Computed values

crystal; symmetry; method; remark; bulk elastic modulus [GPa]
Mn2FeCo; I-4m2; MEAM (force field); -; 168
Mn3Co5Ni2; P4/mmm; PET-OMat-S (machine-learned potential); not the ground state; 71
ZnCdGe₂O₆; #146; SevenNet-l3i5+D3(BJ) (machine-learned potential); -; 184
W2BC2; Imm2; PET-MAD-S 1.6 (machine-learned potential); -; 339
Ti₂Ni₂Ga; #127; PBEsol; -; 165
Ti₅Ta; #10; r2SCAN; -; 125
TiRu₄SiGe₂; #47; MACE-MPA-0 (machine-learned potential); -; 264
KPdH; #63; PBEsol; -; 22
InAuZrTe3; Cmcm; PBEsol; -; 36
Al3GaSn4Te4; Pm; r2SCAN+D3(BJ); -; 27
K₄Sr₃CdBi₄; #121; r2SCAN; -; 15
GeC3; P-4m2; PBEsol; -; 272